crystal  symmetry  case  functional  remark  result
Ge-doped SrZrO3 perovskite (1 Ge replacing Zr per 8 f.u.)  -  unstressed P-1 structure  DD-PBE0 on r2SCAN+rVV10 geometries  not checked against measurements  theoretical band-gap energy 5.81 eV
ABC-type thermal ALD of CoSi2 (A = Co(acac)2, B = SiHCl3, C = H2) on the Co,Si-terminated CoSi2(110) surface  -  doses: 10 Pa for 2 s then 100 Pa for 10 s then 100 Pa for 10 s, with 5 s purges, acac: acetylacetonate  a mean-field microkinetic model on RPBE//rev-vdW-DF2 (worse than guessing on published processes)  this model missed its lab check; the model has no sink for the precursor's carbon, so any that stays limits growth; some by-products' volatility is assumed; saturation is unsure, as dense layers rebuild the surface; no growth of CoSi2; that may be false, as this functional puts deposition too far uphill  net growth per cycle (GPC) of Co at 100 °C 0.00 atoms/nm²; net growth per cycle (GPC) of Si at 100 °C 0.00 atoms/nm²; net growth per cycle (GPC) of Co at 300 °C -0.0059 atoms/nm²; net growth per cycle (GPC) of Si at 300 °C -0.012 atoms/nm²
(111) surface of TiN with a full NH overlayer where the next nitrogen layer would lie  -  intact adsorbed AlEt3, coverage 1.08 × 10¹⁴ cm⁻²  r2SCAN on r2SCAN+rVV10 geometries  an idealized termination  work function of the adsorbate-covered surface 4.02 eV
reaction Rh(C2H4)2(Cp)* → Rh(C2H4)2* + (Cp)* on Rh(111) precovered with 10.2 O per nm²  -  periodic surface cell of 1.57 square nanometres  harmonic transition-state theory on optB88-vdW//rev-vdW-DF2  the same calculation in rev-vdW-DF2 missed its lab check on clean surfaces' barriers; includes a transfer of charge that depends on the cell, and is probably overstated; the barrier may be too high, as the path starts above the reactants' lowest state; DFT didn't follow the whole path; may be too fast, as any rise to the separated fragments isn't counted  log10 of the rate constant of the forward reaction in s⁻¹ at 200 °C -2.3; log10 of the rate constant of the forward reaction in s⁻¹ at 300 °C 0.3; log10 of the rate constant of the forward reaction in s⁻¹ at 400 °C 2.2
c-indium oxide  -  Si_In–O_i, charge +2, C1 symmetry, atom: the defect's O, with 1 O and 1 Si as neighbours  DFT-r2SCAN  -  Einstein frequency along the stiffest axis (all other atoms fixed) 734 cm⁻¹; Einstein-oscillator wavenumber ν̃_E for one atom vibrating along its second-stiffest axis in an otherwise rigid lattice 512 cm⁻¹; ν̃_E (softest axis, all other atoms fixed) 284 cm⁻¹
bare ruthenium (0001) substrate  -  band of the in-plane vibration of H bonded to three Ru (the lower in wavenumber of 2 such; one mode per cell) at the reacting site after the step OMe* → H2C=O* + H* (earlier: OMe is adsorbed alone), slab model with a cell area of 1.0 nm²  DFT-PBEsol  such values missed their lab check in r2SCAN+rVV10; the product may have lower forms  harmonic normal-mode frequency 784 cm⁻¹
monoclinic ZrO2  P21/c  F on O's site next to N on O's site, charge +1, spin 1/2, on the O site with 3 Zr at a mean 2.09 Å and the O site with 3 Zr at a mean 2.09 Å, about C1 symmetry, nucleus: F with 3 Zr at 2.17 to 2.35 Å, part of the defect, 2.6 Å from the atom with the most spin  r2SCAN on HSE06 geometries  this charge is never the stable one; in a test radical the isotropic part was over 25% off the all-electron value  ¹⁹F isotropic hfc constant -8.87 MHz; anisotropic ¹⁹F hyperfine constant b (A∥ = a + 2b) -2.58 MHz
wurtzite aluminum nitride  P6_3mc, no. 186  C_N–Hf_Al, charge +1, spin 1/2, about C3v symmetry, nucleus: C with 3 Al at 1.97 Å and 1 Hf at 2.09 Å, part of the defect and with the most spin  r2SCAN on HSE06 geometries  -  Voronoi spin population of the atom 0.631 electrons
amorphous Ga-Zn oxide (Ga:Zn = 2:1)  -  Ga atom (bonded to 5 O at 1.85 to 2.02 Å), defect-free, quenched sample 4  r2SCAN with semicore states  such values missed their lab check; a learned potential made the glass  nuclear quadrupole coupling constant C_Q of ⁷¹Ga 8.8 MHz
In-Ga-Zn oxide (amorphous, 5:1:6 metal atomic ratio)  -  O atom (bonded to 2 In, 1 Ga and 1 Zn; to 1 In, 1 Ga and 1 Zn without the defect; 3.23 Å from the defect) at interstitial H (charge -1; as a hydroxyl; nearest metals In at 2.6 Å, In at 2.6 Å, In at 2.6 Å, Ga at 2.7 Å and Zn at 2.9 Å)  LAK on r2SCAN geometries  such values missed their lab check; a learned potential made the glass; it may ionize in a larger cell; metals trap two of the electrons, and in HSE06 such forms are almost never as stable as charge +1; includes a lasting rearrangement of the glass  NQCC C_Q for ¹⁷O 2.30 MHz
oxygen vacancy with 2 incorporated hydrogen atoms near the interface of amorphous La2O3 on amorphous SiO2  -  distance from interface 1 into the amorphous La2O3: 0.5 Å  HISS  one site in one model; a nearby site is lower; a lower state of another sort isn't counted; includes a wider rearrangement of the stack; a lower structure may be missing; not checked against measurements  EB (positive = exothermic binding) from 2 atomic H, same charge +2 on both sides of the reaction 6.18 eV
galena (lead sulfide)  Fm-3m, no. 225  Ru_i  DD-RSH-CAM  a lower state may be missing; spin-orbit coupling matters here, and is left out; less sure for a partly filled d or f shell; a charge may not be stable; this method missed its lab check  (+3/+2) charge transition level above the VBM 0.06 eV; (+3/+2) charge transition level below the CBM 0.52 eV; (+2/+1) charge transition level above the VBM 0.27 eV; (+2/+1) charge transition level below the CBM 0.31 eV; (+1/0) charge transition level above the VBM 0.37 eV; (+1/0) charge transition level below the CBM 0.21 eV
alpha-quartz germanium dioxide  P3_121, no. 152  B_Ge, charge -1, C2 symmetry, atom: the defect's B, with 4 O as neighbours  DFT-r2SCAN  -  Einstein frequency along the stiffest axis (all other atoms fixed) 838 cm⁻¹; Einstein-oscillator wavenumber ν̃_E for one atom vibrating along its second-stiffest axis in an otherwise rigid lattice 780 cm⁻¹; ν̃_E (softest axis, all other atoms fixed) 776 cm⁻¹
the reactant complex of the gas-phase protolysis CoCl2 + CH3OH → Co(CH3O)Cl + HCl  -  quartet  ωB97X-D3(BJ)  -  ΔS(298 K, 1 bar) relative to separated reactants -120.8 J/(mol K); sum of Hirshfeld charges on the atoms of the first reactant -0.23 e; excess of spin-up over spin-down electrons on the first reactant's atoms 2.94
the reaction HCl* → Cl* + H* on Al/Cu-terminated θ-CuAl2(101)  -  -  rev-vdW-DF2  not checked against measurements  ΔE_rxn (species adsorbed separately) -1.54 eV
diamond-cubic Ge  Fd-3m  C on Ge's site next to N on Ge's site, at the measured lattice, charge -2, spin 1/2, about C1 symmetry, nucleus: C with 1 N at 1.24 Å and 2 Ge at 2.05 to 2.10 Å, part of the defect, 4.3 Å from the atom with the most spin  r2SCAN on HSE06 geometries  probably depends on the cell's size  Voronoi spin population of the atom 0.003 electrons